Simulation summary

Q: What does HISS give for a Si dangling bond (backed by two Si and one O) with added H near the interface of HfO2/SiO2 on Si(001) (model 2) (0.6 Å into the Si from interface 4, the lower (001) face of Si against SiO2) (remark: one site in one model; a lower structure may be missing; the same calculation in HSE06 missed its lab check)?
A: The reaction energy ΔE for passivation with a reservoir of H₂ molecules (Fermi level in the middle of the silicon band gap, negative when exothermic) is -1.45 eV.

Q: What does r2SCAN+rVV10 give for the reaction OH(surface) + HF(g) → F(surface) + H2O(g) on rearranged form of amorphous SiO2 with OH, after replacing 2.8 OH per nm² by F (1.45 nm² cell) (remark: not checked against measurements; one patch of a glass that a learned potential made)?
A: The mean reaction energy between zero coverage and this coverage is -0.36 eV and the mean reaction energy between 1.4 nm⁻² and this coverage is -0.34 eV.

Task: estimate the HSE result for a bismuth substitutional neighboring a zinc substitutional (Bi_Si–Zn_Si) in diamond cubic Si (space group Fd3̄m, No. 227) (spin-polarized, total moment 1 μB at charge state 0 and 0 μB at charge state -1) (remark: from an extrapolated curve; such barriers missed their lab check, and real ones can be far lower).
Answer: height of the crossing point above the initial-state minimum in the configuration coordinate diagram, electron capture at q = 0 0.78 eV

Task: estimate the LC-ωPBE-D3(BJ)/SMD//B3LYP-D4 result for In–P bond oxidation in In(OH)₂(H₂O)-PH₂ (InP cluster model) by aqueous Cl₂ (3 extra explicit H2O, [etchant] = 1 M, multistep oxidation pathway) (remark: this method missed its lab check; includes the metal's uptake of water; the metal may hold too few waters).
Answer: Gibbs free energy of association of the separated reactants into the reactant complex at 25 °C 6.8 kJ/mol, Gibbs energy of the intermediate relative to the separated reactants (with the bond whole and no new group other than water on the metal after the oxidant has split, 25 °C) -246.7 kJ/mol, G_rel(TS2) at 25 °C (In–P bond rupture, isolated reactants = 0) -238.6 kJ/mol and Gibbs free energy of the product complex relative to the separated reactants at 25 °C -379.8 kJ/mol

Q: What does optB88-vdW//rev-vdW-DF2 give for MeCpH adsorbed on Rh(211) (MeCpH: 1-methylcyclopentadiene) (remark: the same calculation in rev-vdW-DF2 missed its lab check)?
A: The Ead (negative = bound) is -2.83 eV and the formation energy relative to CH₄(g) and H₂(g) is 3.62 eV.

Q: What does r2SCAN ΔSCF on r2SCAN+rVV10 geometries give for a C atom (in C4H10AlO; bonded to 3 H and C; one of 2 alike) of reacted AlMe2(OiPr) (split into C4H10AlO (on Ru) and CH3 (on Ru)) on Ru(0001) (clean surface) (adsorbate coverage of 0.99 per nm²) (remark: not checked against measurements; other products may be lower; a charge-transfer final state, so the main line may lie higher)?
A: The core-level C 1s binding-energy shift (relative to C bonded to 3 H and C in gaseous AlMe2(OiPr), after adding the adsorbate-free surface's work function) is -0.33 eV and the final-state (screening) part of the C 1s shift (relative to C bonded to 3 H and C in gaseous AlMe2(OiPr), after adding the adsorbate-free surface's work function) is -1.68 eV.

Task: estimate the ωB97M-V//ωB97X-D3(BJ) result for the gas-phase ion-pair formation e⁻ + mmp → CH3OCH2C(CH3)2⁺ + O⁻ + e⁻ (parent molecule: 1-methoxy-2-methyl-2-propoxyl radical) (remark: not checked against measurements).
Answer: minimum energy thermochemically required for the reaction at 0 K 9.07 eV

Q: What does LDA give for a parallel bilayer of HfS2 on H-MoTe2 sliding from AbA BcA to AbA CaB stacking (stacking listed bottom to top, anions in uppercase, layers strained to a common in-plane lattice constant) (remark: not checked against measurements; rough, as the gap is nearly or fully closed; the LDA lacks long-range dispersion)?
A: The interlayer binding energy (in AbA BcA stacking) is 15.17 meV/Å².

Task: estimate the LC-ωPBE-D3(BJ)/SMD//B3LYP-D4 with no outer waters result for the aqueous conversion of [Ru(NH2OH)3(H2O)3]³⁺ (octahedral, doublet, ligand bound by 2 O on N and 1 amine N, protonated at O on N and amine N ×2) to [Ru(NH2OH)3(H2O)3]³⁺ (octahedral, doublet, ligand bound by 1 O on N and 2 amine N, protonated at O on N ×2 and amine N) (ligand, in any protonation state: hydroxylamine) (remark: not checked against measurements).
Answer: standard Gibbs energy difference (products − reactants) at 25 °C -10.7 kJ/mol

Q: What does r²SCAN give for an In atom (with a share of the trapped electrons; neighbours O at 2.12, 2.14 and 2.19 Å; nearest metal Zn at 2.57 Å; 3.12 Å from the defect) at interstitial H (charge -1; as a hydroxyl; nearest metals Zn at 2.6 Å, In at 2.7 Å, Ga at 2.7 Å, Zn at 2.8 Å and Ga at 2.9 Å) in a-InGaZnO₄ (low density, 4.75 g/cc) (remark: not checked against measurements; a learned potential made the glass; metals trap two of the electrons, and in HSE06 such forms are almost never as stable as charge +1; includes a lasting rearrangement of the glass; without the cell's charged background, about 0.2 eV higher per unit of positive charge; with the core hole its sign may differ)?
A: The initial-state ΔBE(In 1s) vs. the In mean in the defect-free film is 0.21 eV and the defect-induced initial-state shift in the In 1s binding energy of the same atom is 0.30 eV.

Task: estimate the rev-vdW-DF2 result for the band of the Si-N stretch of NH2 bonded to Si (mixed with the motion of the slab's own bonds; skeletal bend at Si bonded to four N; 9 modes per cell) on (0001) surface of β-Si₃N₄ bearing 6.0 NH₂ and 6.0 NH per square nanometer (1.5 nm² surface cell).
Answer: bond length averaged over the stretching bonds 1.741 Å

Task: estimate the LAK + Boltzmann transport with a constant relaxation time result for YCoC2 (space group Amm2) (r2SCAN structure, axes a < b < c) (remark: the same calculation in r2SCAN missed its lab check on Hall coefficients for a constant mean free path; the mean Hall coefficient's sign depends on the scattering that is assumed).
Answer: initial slope dρ_H/dB of the ordinary Hall resistivity for B ∥ a at 295 K (negative if electron-like) 5.39 ×10⁻¹⁰ m³/C, ordinary RH at 295 K (H ∥ b, low-field limit, negative if electron-like) 2.77 ×10⁻¹⁰ m³/C, RH (ordinary, B → 0, B ∥ c, T = 295 K, negative if electron-like) -9.16 ×10⁻¹⁰ m³/C and direction-averaged ordinary low-field Hall coefficient RH at 295 K (negative for electrons) -0.335 ×10⁻¹⁰ m³/C

Task: estimate the RPBE + transition-state theory with a kT/h prefactor result for a regular Si-O bond near the interface of Si4O5N2 on Si(001) (0.7 Å into the Si from interface 1, total charge 0, reaction: Si-O + HF → Si-F + H-O) (remark: one path at one site in one model; not checked against measurements).
Answer: decadic logarithm of the forward rate constant in 1/s, corrected for zero-point energy, at 125 °C 9.1, decadic logarithm of the forward rate constant in 1/s, corrected for zero-point energy, at 400 °C 10.9, log10(k_rev/s⁻¹) with zero-point energy correction at 125 °C -1.9 and log10(k_rev/s⁻¹) with zero-point energy correction at 400 °C 4.4

Q: What does GGA-PBEsol give for V_Hf–V_Si complex in Hf₂Si (space group I4/mcm, No. 140) (remark: the same calculation in r2SCAN missed its lab check on diffusion in compounds)?
A: The effective energy of formation of the defect at 300 °C, stoichiometric crystal is 6.05 eV.

Task: estimate the ωB97M-V//ωB97X-D3(BJ) result for the gas-phase dissociative ionization e⁻ + GaH(OiPr) → Ga(OiPr)⁺ + H + 2 e⁻ (remark: not checked against measurements).
Answer: minimum energy thermochemically required for the reaction at 0 K 9.83 eV

Q: What does LC-ωPBE-D3(BJ)/SMD//B3LYP-D4 give for the aqueous cleavage of the Si-N bond of Si(OH)3-NH2 (a cluster model of silicon nitride) by water (helped by NH4⁺) (explicit solvation by 3 further H2O, 1 mol dm⁻³ etchant, by an associative mechanism) (remark: this method missed its lab check; ωB97M-V's Si-N barriers are far below those from measured etch rates)?
A: The Gibbs free energy barrier at 25 °C (largest rise from the reactants or any preceding minimum) is 35.4 kJ/mol and the log10(k_Eyring/s⁻¹) per bond at 25 °C with 1 mol/L etchant is 6.6.

Q: What does r2SCAN on HSE06 geometries give for oxygen replacing carbon neighboring phosphorus replacing silicon (O_C–P_Si) in 4H-SiC (space group P6₃mc, No. 186) (4H, charge state +2, S = 1/2, hexagonal C and quasi-cubic Si sites, approximately Cs symmetry)?
A: The combined contribution of all carbon atoms to the net spin magnetisation is 0.26 electrons, the combined contribution of all oxygen atoms to the net spin magnetisation is 0.09 electrons, the combined contribution of all phosphorus atoms to the net spin magnetisation is 0.50 electrons and the combined contribution of all silicon atoms to the net spin magnetisation is 0.16 electrons.

Task: estimate the GGA-PBEsol result for AlAs (space group F4̄3m, No. 216) (tensile axis ∥ [100], all other σij = 0) (remark: the same calculation in r2SCAN missed its lab check).
Answer: ideal strength in tension (first peak of the true stress vs. strain curve) 22.3 GPa

Q: What does LAK + Boltzmann transport with a constant relaxation time give for BaCuSb (space group P6₃/mmc, No. 194) (r2SCAN-relaxed structure) (remark: the same calculation in r2SCAN missed its lab check on Hall coefficients for a constant mean free path; without dispersion, so weakly bound layers or chains may lie too far apart; its Fermi surface is small, so slight doping could change this greatly; it has a gap, or nearly one, in some functional, so may be no metal; the mean Hall coefficient's sign depends on the scattering that is assumed; so anisotropic that a polycrystal's value can lie far from the mean)?
A: The initial slope dρ_H/dB of the ordinary Hall resistivity for B ∥ a at 295 K (negative if electron-like) is 390 ×10⁻¹⁰ m³/C, the RH (ordinary, B → 0, B ∥ c, T = 295 K, negative if electron-like) is 1120 ×10⁻¹⁰ m³/C and the direction-averaged ordinary low-field Hall coefficient RH at 295 K (negative for electrons) is 634 ×10⁻¹⁰ m³/C.

Task: estimate the PBE0-D3(BJ) result for the gas-phase reaction BMe2(iPr) → BHMe2 + propene (remark: not checked against measurements).
Answer: ΔH_rxn at 298 K 131.6 kJ/mol and entropy of reaction at 298 K and 1 bar 166 J/(mol K)

Q: What does r2SCAN+rVV10 with HSE06 band edges give for phosphorus replacing germanium (P_Ge) in α-GeSe (remark: this method missed its lab check)?
A: The (-/+) charge transition level above the VBM is 0.88 eV and the (-/+) charge transition level below the CBM is 0.47 eV.

Q: What does optB86b-vdW give for the GaSe(1L)/Ga₂Se₃(1L) stack (polar Ga₂Se₃, α-In₂Se₃ prototype) (1×1 polar layer strained to the 1×1 GaSe lattice, with its polarization and tetrahedrally coordinated side toward the overlayer) (remark: not checked against measurements)?
A: The interlayer binding energy is 19.02 meV Å⁻², the spacing of the atomic planes bounding the van der Waals gap is 3.180 Å and the voltage of the top-side vacuum with respect to the bottom-side vacuum is 1.114 V.

Task: estimate the HSE result for wurtzite Al₀.₆₇Sc₀.₃₃N co-doped with Zn (4.17% of cation sites) and Ti (4.17% of cation sites) (stress-free, Al₂₈Sc₁₆Ti₂Zn₂N₄₈ SQS supercell, one configuration) (remark: not checked against measurements).
Answer: lattice parameter a 3.280 Å and c-axis length 4.999 Å

Q: What does r2SCAN-D4//ωB97X-D3(BJ) give for the gas-phase dissociative electron attachment e⁻ + CuCp(SMe2) → Cu(SMe2) + Cp⁻ (remark: not checked against measurements)?
A: The minimum energy thermochemically required for the reaction at 0 K is 1.70 eV.

Q: What does r2SCAN + Landauer transport give for the Σ7 (321)[-111] symmetric tilt grain boundary in CsCl-type RuAl (remark: this method missed its lab check on pure metals' clean boundaries)?
A: The area-specific resistance is 1.12 fΩ m², the mean reflection coefficient for electrons is 60.5 % and the Landauer–Büttiker conductance per unit area is 0.5407 ×10¹⁵ S/m².

Q: What does HSE give for eta-AuSn₄ (space group Ccce, No. 68) (at the r2SCAN equilibrium geometry, lattice constants ordered c < a < b)?
A: The ρ₀λ product along a (constant mean free path approximation) is 12.8 ×10⁻¹⁶ Ω m², the ρλ along the b axis at constant λ is 14.9 ×10⁻¹⁶ Ω m², the (ρ₀λ)_c, constant mean free path is 15.3 ×10⁻¹⁶ Ω m² and the ratio λ/⟨σ⟩ of mean free path to direction-averaged conductivity (constant λ) is 14.2 ×10⁻¹⁶ Ω m².

Task: estimate the r2SCAN+rVV10 with HSE06 band edges result for zinc replacing aluminum (Zn_Al) in cubic AlSb (growth conditions chosen to minimise the dopant's formation energy, chemical potentials of 0 eV (Zn) and -0.37 eV (Al) referenced to the elements) (remark: not checked against measurements).
Answer: formation energy at the VBM for charge state -1 0.81 eV and formation energy (EF = Eg/2) -0.07 eV

Task: estimate the harmonic transition-state theory on optB88-vdW//rev-vdW-DF2 result for the surface step CNH(ads) → CN(ads) + H(ads) on CsCl-structured RuSi(110) with mixed Ru/Si termination (remark: the same calculation in rev-vdW-DF2 missed its lab check on barriers).
Answer: decadic logarithm of the forward rate coefficient in s⁻¹ at 200 °C 0.8, decadic logarithm of the forward rate coefficient in s⁻¹ at 300 °C 2.8, decadic logarithm of the forward rate coefficient in s⁻¹ at 400 °C 4.2 and log10 of the reverse rate constant in s⁻¹ at 300 °C, per site at unit coverages 6.2

Task: estimate the r2SCAN+rVV10 result for an unsupported (110) nanosheet comprising 6 cationic layers of t-HfO₂ (P42/nmc) (indices for (a, b, c) = (3.6, 3.6, 5.2) Å, 2 HCl(ads) per 26 Å² on each side) (remark: not checked against measurements).
Answer: bulk energy difference ΔE, parent phase minus monoclinic (P21/c) phase 127.8 meV per cation

Task: estimate the RPBE//rev-vdW-DF2 result for BH2OC(CH3)(CHC(CH3)(O)) adsorbed on Ir(211) (remark: the same calculation in rev-vdW-DF2 missed its lab check; a bond is so stretched that an adsorbate may be little more than its pieces; some starts fell apart, so it may be short-lived).
Answer: Ead (negative = bound) -1.13 eV and formation energy relative to BH₃(g), H₂O(g), CH₄(g) and H₂(g) 3.51 eV

Task: estimate the LAK with a full core hole on r2SCAN geometries result for an O atom (neighbours Zn at 1.97 Å (which has 4 O), In at 2.13 Å (5 O), In at 2.22 Å (4 O), In at 2.35 Å (6 O); 2.66 Å from the defect) at an O vacancy (charge 0; the missing O was bonded to 3 In and 1 Ga; nearest metals In at 2.0 Å, In at 2.1 Å, In at 2.3 Å, Ga at 2.6 Å and In at 3.5 Å) in amorphous In-Ga-Zn oxide (In:Ga:Zn = 5:1:3) (1 eV broadening, energy scale calibrated to ZnO's measured peak) (remark: not checked against measurements; a learned potential made the glass; it may ionize in a larger cell).
Answer: O K-edge σ_abs at peak 1 of 2 0.90 Mb and O K-edge absorption cross section at the 2nd of 2 peaks 0.87 Mb

Task: estimate the ωB97M-V/SMD//B3LYP-D4 with 12 explicit outer waters plus a DLPNO-CCSD(T) correction found without them result for the ionization of [YCl(H₂O)₇]²⁺ in water to H⁺ and the conjugate base [YCl(OH)(H₂O)₆]⁺ (remark: the same calculation in ωB97M-V/SMD missed its lab check; the method's mean absolute error on like measurements is 1.9 log units; a species may have a lower form).
Answer: pK_a at 25 °C 9.5